Computed values

BiCuSeO in P4/nmm, (100) surface, 7.9 Å film
functional: PBE+D3
E_vac − E_CBM: 3.86 eV

yttrium scandium nitride Y2Sc3N5 in Immm, (010) surface, film thickness 9.3 Å
functional: optB88-vdW
E_vac − E_CBM: 3.41 eV

magnesium zinc oxide Mg5ZnO6 in Cmmm, (010) surface, film thickness 19.0 Å
functional: PBE+D3(BJ)
E_vac − E_CBM: 1.70 eV

ordered Sc0.5Al0.5N(001) surface in I41/amd, film thickness 4.2 Å
functional: rev-vdW-DF2
E_vac − E_CBM: 2.80 eV

AlBN2, Ge_B center in a sheet, site fraction 1/8
functional: RPBE
E_vac − E_CBM: 2.58 eV

WMoS2Se2 in Pm, nanosheet, layer count 2
functional: LDA
E_vac − E_CBM: 4.30 eV

antifluorite K2PtCl6 in Fm-3m, (110) surface, 3.4 Å film
functional: BLYP
E_vac − E_CBM: 4.07 eV

MgPbSSe in R3m, (11-20) surface, 6.1 Å film
functional: HSE06
E_vac − E_CBM: 3.59 eV